| formula | symmetry | case | functional | remark | result | lab value |
|---|---|---|---|---|---|---|
| InBSb2 | P-4m2, no. 115 | -2% biaxial strain in the (001) plane | DFT (PBE) | - | density of electronic states g(E) within roughly 0.2 eV on either side of the Fermi level 0.174 states/eV per atom; E_strain 6.345 meV/atom; average in-plane stress (tensile positive) -1.937 GPa | - |
| BaSrHfPbO6 | Pmmm, no. 47 | on the lattice of BaSrHfTiO6 | DFT (PBE) | without LO-TO splitting | maximum zone-center phonon frequency (no LO-TO splitting) 891 cm-1 | - |
| ZrNb2N3 | I4/mmm, no. 139 | - | MACE-MPA-0 (machine-learned potential) | - | volume per atom 11.5 A^3/atom | - |
| Na3SbS4 | P-421c | at 3 GPa | DFT (LDA) | - | lattice constant a 6.778 Å; cell length c 6.821 Å; theoretical density 3.381 g/cm3; mean nearest-neighbor separation 2.511 Å; average Sb-site bond length (4 nearest neighbors) 2.341 Å | - |
| beta-Si3N4 | - | -3% uniaxial strain along [1-100] | DFT (PBE) | - | electron effective mass m* 0.50 mₑ | Si3N4 (amorphous): electron mass = 0.5 m_e (film, approximate value) |
| GaSc2BN4 | Pmm2, no. 25 | - | DFT (LDA) | - | theoretical electronic band gap 0.00 eV | - |
| cotunnite-type MgH2 | - | - | LDA (VWN) | doubtful: it includes the strain energy of another functional's geometry | E − E_rutile 46.70 meV/atom | - |
| TiCd2 | P63/mmc, no. 194 | - | DFT (PBE) | - | spin polarization ratio near the Fermi energy -3.88 % | - |
| CdHgAsCl | P3m1, no. 156 | at 0.5 GPa | MS2 | - | density of electronic states g(E) within roughly 0.2 eV on either side of the Fermi level 0.139 states/eV per atom | - |
| TaVSi2 | R-3m, no. 166 | - | MACE-MPA-0 (machine-learned potential) | - | bulk modulus K 122 GPa | - |
| defect pyrochlore CsW2O6 | - | +2% biaxial strain in the (001) plane | DFT (PBE) | - | theoretical density 6.783 g/cm3; mean nearest-neighbor separation 2.101 Å; shortest Cs–neighbor distance in the first coordination shell 3.254 Å; longest center-to-vertex distance in the Cs coordination polyhedron 3.386 Å; out-of-plane strain normal to (001) -1.444 % | - |
| orthorhombic NaTaO3 | Pnma | +2% uniaxial strain along [001], other dimensions held | HSE06@PBE | - | theoretical electronic band gap 4.28 eV | unstrained NaTaO3 (orthorhombic, Pnma): band gap = 4.1 eV (direct) |
| GeSiO4 | Cmmm, no. 65 | - | AM05 | doubtful: it includes the strain energy of another functional's geometry | formation energy from the elements -2.14 eV/atom | - |
| wurtzite CuCl | P63mc, no. 186 | - | PBE+U | - | relative energy (rocksalt phase = 0) -134.9 meV/atom | - |
| Sr2RuSnO6 | I4/m, no. 87 | - | DFT (PBEsol) | - | formation energy from the elements -2.07 eV/atom | - |
| Ta2O5 | I4/mmm, no. 139 | at 2.5 GPa | DFT (PBEsol) | - | lattice constant a 5.216 Å; cell length c 9.440 Å; theoretical density 5.714 g/cm3; mean nearest-neighbor separation 1.891 Å; shortest O–neighbor distance in the first coordination shell 1.866 Å; longest center-to-vertex distance in the O coordination polyhedron 1.909 Å | Ta2O5 (orthorhombic) at ambient pressure: density = 8.02 g/cm³ (theoretical density) |
| GdHgTl | P63/mmc | - | MACE-MPA-0 (machine-learned potential) | - | volume per atom 26.2 A^3/atom | - |
| MgSnAl4O8 | F-43m, no. 216 | - | PBE+D3 | doubtful: it includes the strain energy of another functional's geometry | formation energy from the elements -2.57 eV/atom | - |
| HfO2 | - | two-dimensional structure, -1.2% biaxial strain in its plane | DFT (PBE) | - | E_strain 6.123 meV/atom; average in-plane stress (tensile positive) -2.588 N/m | - |
| CuPt-type Ga2AsSb | - | at 1.5 GPa | DFT (PBEsol) | - | volume per atom 25.0 A^3/atom | - |
| Pb3SnSTe3 | P4/mmm, no. 123 | +1% biaxial strain in the (001) plane | DFT (PBEsol) | - | E_strain 2.515 meV/atom; average in-plane stress (tensile positive) 1.292 GPa | - |
| RuCoNi2 | F-43m, no. 216 | - | PET-OMat-S (machine-learned potential) | - | volume per atom 11.9 A^3/atom | - |
| In3BN4 | P3m1, no. 156 | - | WC | - | formation energy from the elements 0.15 eV/atom | - |
| NiCu7In4 | P-3m1, no. 164 | at 16 GPa | DFT (r2SCAN) | - | change in cell volume -9.752 % | - |